DFT results

When Cl at the Σ5 (210)[001] symmetric tilt grain boundary in fcc Au (most stable site, one solute atom per 0.76 nm²) is calculated with DFT-r2SCAN, the distance between the chlorine solute and its closest gold neighbor is 2.84 Å, the net Bader charge of the Cl solute is -0.46 e and the Cl solute Voronoi volume is 21.6 Å3.